Q: What does DFT-HSE06 give for a film, in (100) orientation, of TiSiSb (ca. 9 Å thick, in the ordered crystal's own setting, outermost Ti sites occupied by V) (remark: doubtful)?
A: The E_vac − EF is 4.5 eV.

Q: What does SOGGA give for the (001) surface of V11Ru (space group Immm) (12.5 Å film)?
A: The E_vac − EF is 4.8 eV.